Computed values

Ca₂Ni₄InSb₃ (P4̄m2), neutral Sb-on-Ni antisite (site 2 of 3), 30-atom cell, from the pure elements
functional: MS-PBEl
remark: doubtful: it includes the strain energy of another functional's geometry
formation energy: 1.85 eV